{"compound": "aqueous conversion of [Ce(HO2)3(H2O)4]⁺ (roughly bicapped square antiprismatic, singlet, ligand bound by 3 O and 3 OH, protonated at coordinated O ×3) to [Ce(HO2)3(H2O)2]⁺ (dodecahedral, singlet, ligand bound by 3 O and 3 OH, protonated at coordinated O ×3)", "system": "balanced by liquid water; ligand, in any protonation state: peroxide", "method": "ωB97M-V/SMD//B3LYP-D4 with no outer waters", "remark": "not checked against measurements", "standard Gibbs energy change at 25 °C [kJ/mol]": 17.2}
{"compound": "aqueous conversion of [Sc(H3SiO4)(H2O)5]²⁺ (octahedral, singlet, ligand bound by 1 O, protonated at O ×3) to [Sc(H3SiO4)(H2O)7]²⁺ (dodecahedral, singlet, ligand bound by 1 O, protonated at O ×3)", "system": "balanced by liquid water; ligand, in any protonation state: silicate", "method": "ωB97M-V/SMD//B3LYP-D4 with no outer waters", "remark": "not checked against measurements", "standard Gibbs energy change at 25 °C [kJ/mol]": 30.1}
{"compound": "aqueous conversion of [Hg(NH3)(OH)(H2O)2]⁺ (distorted seesaw, singlet) to [Hg(NH3)(OH)]⁺ (linear, singlet)", "system": "balanced by liquid water", "method": "ωB97M-V/SMD//B3LYP-D4 with no outer waters", "remark": "not checked against measurements", "standard Gibbs energy change at 25 °C [kJ/mol]": -7.7}
{"compound": "aqueous conversion of [WO3(C2H4NO2)(OH)]²⁻ (distorted octahedral, singlet, ligand bound by 1 amine N and 1 carboxyl O) to [WO3(C2H4NO2)(OH)]²⁻ (trigonal bipyramidal, singlet, ligand bound by 1 amine N)", "system": "ligand, in any protonation state: glycinate", "method": "ωB97M-V/SMD//B3LYP-D4 with no outer waters", "remark": "not checked against measurements", "standard Gibbs energy change at 25 °C [kJ/mol]": 8.0}
{"compound": "aqueous conversion of [Fe(C6H4O2)(OH)(H2O)3] (distorted octahedral, sextet, ligand bound by 2 phenolic O) to [Fe(C6H5O2)(OH)2(H2O)3] (octahedral, sextet, ligand bound by 1 phenolic O, protonated at phenolic O)", "system": "balanced by liquid water; ligand, in any protonation state: catecholate", "method": "ωB97M-V/SMD//B3LYP-D4 with no outer waters", "remark": "not checked against measurements", "standard Gibbs energy change at 25 °C [kJ/mol]": 19.8}
{"compound": "aqueous conversion of [Ca(C2H6O7P2)(H2O)5] (capped trigonal prismatic, singlet, ligand bound by 2 phosphoryl O, protonated at alcohol O and phosphoryl O ×2) to [Ca(C2H6O7P2)(H2O)6] (dodecahedral, singlet, ligand bound by 2 phosphoryl O, protonated at alcohol O and phosphoryl O ×2)", "system": "balanced by liquid water; ligand, in any protonation state: 1-hydroxyethane-1,1-diphosphonate", "method": "r2SCAN-D4/SMD//B3LYP-D4 with no outer waters", "remark": "not checked against measurements", "standard Gibbs energy change at 25 °C [kJ/mol]": 3.7}
{"compound": "aqueous conversion of [Co(C6H4O2)(OH)(H2O)]⁻ (distorted tetrahedral, quartet, ligand bound by 2 phenolic O) to [Co(C6H4O2)(OH)(H2O)2]⁻ (trigonal bipyramidal, quartet, ligand bound by 2 phenolic O)", "system": "balanced by liquid water; ligand, in any protonation state: catecholate", "method": "PBE0-D3(BJ)/SMD//B3LYP-D4 with no outer waters", "remark": "not checked against measurements", "standard Gibbs energy change at 25 °C [kJ/mol]": 23.7}
{"compound": "the aqueous conversion of [VO(C6H7O7)(OH)(H2O)]⁺ (distorted octahedral, singlet, ligand bound by 1 alcohol O and 2 carboxyl O, protonated at carboxyl O ×3) to [VO(C6H6O7)(H2O)2]⁺ (octahedral, singlet, ligand bound by 1 alcohol O and 2 carboxyl O, protonated at carboxyl O ×2)", "system": "balanced by liquid water; ligand, in any protonation state: citrate", "method": "LC-ωPBE-D3(BJ)/SMD//B3LYP-D4 with no outer waters", "remark": "not checked against measurements", "standard Gibbs energy change at 25 °C [kJ/mol]": 10.9}